HSE06 with spin–orbit coupling run on Ba2LaInO5 (Cmc21), p-type carriers finished: thermoelectric power at 900 K and a carrier density of 1e+18 cm⁻³ = 809 μV/K, thermoelectric power at 900 K and a carrier density of 1e+19 cm⁻³ = 611 μV/K, thermoelectric power at 900 K and a carrier density of 1e+20 cm⁻³ = 413 μV/K, thermoelectric power at 900 K and a carrier density of 1e+21 cm⁻³ = 219 μV/K
r2SCAN with spin–orbit coupling run on Cu2SiSe3 (Cc), n-type conduction (remark: The undoped crystal's own electrons and holes change the coefficient by 10 μV/K or more up to 10¹⁸ per cm³ at 900 K, and the second set's often at heavier doping and lower temperature too. Those values hang on the gap, and on giving electrons and holes the same relaxation time. r2SCAN usually makes a gap too narrow. HSE06 gives these bands a gap of 1.37 eV) finished: thermoelectric power at 900 K and a carrier density of 1e+18 cm⁻³ = -320 μV/K, thermoelectric power at 900 K and a carrier density of 1e+19 cm⁻³ = -261 μV/K, thermoelectric power at 900 K and a carrier density of 1e+20 cm⁻³ = -158 μV/K, thermoelectric power at 900 K and a carrier density of 1e+21 cm⁻³ = -89 μV/K
r2SCAN with spin–orbit coupling run on Cu2ZnGeTe3S (Cm), p-type carriers (remark: The undoped crystal's own electrons and holes change the coefficient by 10 μV/K or more up to 10¹⁹ per cm³ at 300 K, up to 10²⁰ at 600 K and up to 10²⁰ at 900 K, and the second set's often at heavier doping and lower temperature too. Those values, of which some even have their sign reversed, hang on the overlap, and on giving electrons and holes the same relaxation time. r2SCAN can close a real gap. HSE06 gives these bands a gap of 0.41 eV) finished: thermoelectric power at 900 K and a carrier density of 1e+18 cm⁻³ = -9 μV/K, thermoelectric power at 900 K and a carrier density of 1e+19 cm⁻³ = 4 μV/K, thermoelectric power at 900 K and a carrier density of 1e+20 cm⁻³ = 110 μV/K, thermoelectric power at 900 K and a carrier density of 1e+21 cm⁻³ = 127 μV/K
r2SCAN with spin–orbit coupling run on zirconium titanate (P2/c), p-type carriers finished: thermoelectric power at 900 K and a carrier density of 1e+18 cm⁻³ = 866 μV/K, thermoelectric power at 900 K and a carrier density of 1e+19 cm⁻³ = 668 μV/K, thermoelectric power at 900 K and a carrier density of 1e+20 cm⁻³ = 470 μV/K, thermoelectric power at 900 K and a carrier density of 1e+21 cm⁻³ = 279 μV/K